First-principles data

With r²SCAN, we obtain for orthorhombic Ta$_4$Mo$_3$Rh (Pmmm) a K$_0$ of 245 GPa.

Calculations on tetragonal La$_4$PS$_3$ (I4/mmm) with r2SCAN+rVV10 yield a K$_0$ of 85 GPa.

With r²SCAN, we obtain for orthorhombic YGe$_2$ (Cmcm) a K$_0$ of 79 GPa.

Calculations on orthorhombic Gd$_2$ZrO$_5$ (Pnma) with r²SCAN yield a K$_0$ of 157 GPa.

Calculations on rhombohedral ordered MgFeZr$_{0.5}$Ti$_{0.5}$P$_3$O$_{12}$ (R3) with r2SCAN+U yield a K$_0$ of 130 GPa.

With r2SCAN+U, we obtain for double perovskite Sr$_2$CoTeO$_6$ a K$_0$ of 139 GPa.

With GGA-PBEsol, we obtain for tetragonal Ag$_8$Al$_7$HfTe$_{16}$ (I$\bar{4}$) a K$_0$ of 49 GPa.

Calculations on orthorhombic YPtAl (Pnma) with r²SCAN yield a K$_0$ of 121 GPa.

With r²SCAN, we obtain for tetragonal AgCu$_2$SbTe$_4$ (I$\bar{4}$2m) a K$_0$ of 50 GPa.

With r2SCAN+U+rVV10, we obtain for orthorhombic Sr$_2$CuF$_6$ (Cmce) a K$_0$ of 76 GPa.

Calculations on ternesite (Ca$_5$Si$_2$O$_8$(SO$_4$)) with r²SCAN yield a K$_0$ of 80 GPa.

With r²SCAN, we obtain for orthorhombic In$_{12}$OsV$_3$O$_{28}$ (Imm2) a K$_0$ of 167 GPa.

With r2SCAN+rVV10, we obtain for orthorhombic Sc$_5$Hf$_5$Ge$_6$ (Amm2) a K$_0$ of 120 GPa.

Calculations on orthorhombic CdZr$_6$N$_4$ (Cmcm) with r²SCAN yield a K$_0$ of 185 GPa.

Calculations on trigonal Mg$_3$Rh$_2$Cu (P$\bar{3}$m1) with r2SCAN+rVV10 yield a K$_0$ of 115 GPa.

With r2SCAN+rVV10, we obtain for rhombohedral LiNi$_2$Cu$_3$ (R$\bar{3}$m) a K$_0$ of 149 GPa.